Calculated properties

zinc-blende boron phosphide [F-43m, #216], Cl substitutional on P
functional: DFT-HSE06
zero phonon line (electron capture at charge +2): 1.21 eV

W(110) with 0.9×10¹⁴ cm⁻² Cl adsorbed on the terrace, etch step *WO2 + *Cl → WO2Cl(g) (the W is an adatom, and takes Cl from the terrace), 1.13 nm² cell
functional: r2SCAN+rVV10
zero-point correction to the activation barrier: -0.02 eV

Al on Hf's site in a stack of orthorhombic Hf0.5Zr0.5O2 between W(001) electrodes, 3.1 Å from the electrode's outer plane at interface 1, in the orthorhombic Hf0.5Zr0.5O2, at a site bonded to 6 O, 7.5×10¹³ per cm²
functional: DFT-HSE06
remark: one site in one model; another form of the defect shifts it differently; only its sign was checked against measurements
shift of the electron barrier (positive if the effective work function rises): -0.02 eV

SiO2 (silica) [P3121, #152], α-quartz structure, in shear on (01-11) along [-12-1-3], other stresses relaxed
functional: DFT-r2SCAN
remark: the indices depend on the axes' setting, which may be turned 180° about c from the usual one
strain normal to the plane (at 42% shear strain): -5.3 %
strain normal to the plane (at 43% shear strain): -5.6 %
strain normal to the plane (at 43.8% shear strain): -5.8 %
strain normal to the plane (at 44.6% shear strain): -6.1 %
strain normal to the plane (at 45.5% shear strain): -2.3 %